DFT results

amorphous InGaZnO4 with 6.9 OH per nm², reaction Ru(tmm)(CO)3 → Ru(tmm)(CO)2* + CO (Ru(tmm)(CO)3 = tricarbonyl(trimethylenemethane)ruthenium) at a full inhibitor layer of aniline (bound by aniline + OH* → C6H6N* + H2O; 4.3 per nm²), less one molecule per cell,, 1.16 nm² cell, gas at 10 Pa | transition-state theory on rev-vdW-DF2//r2SCAN+rVV10 (remark: not checked against measurements; a higher saddle may lie on the way; one patch of a glass that a learned potential made; the slab has a lower form; with estimated vibrations) | log10 of the rate constant of the reaction from the adsorbed state in s⁻¹ (250 °C) -16.2
distorted cubic TaN(100), bare, reaction [C6H6N]* + Ta(NMe2)5 → NMe2* + [C6H6N]Ta(NMe2)4* (Ta(NMe2)5 = pentakis(dimethylamido)tantalum) at a full inhibitor layer of aniline (bound by aniline → C6H6N* + ½ H2; 3.9 per nm²), less one molecule per cell,, in-plane cell area 1.54 nm², pressure of the gas 10 Pa | transition-state theory on rev-vdW-DF2//r2SCAN+rVV10 (remark: not checked against measurements; from a constrained structure, not a true saddle; its electronic state is in doubt; the ideal slab's distortion is peculiar to this cell; with estimated vibrations) | log10 of the rate constant of the reaction from the adsorbed state in s⁻¹ (250 °C) -48.7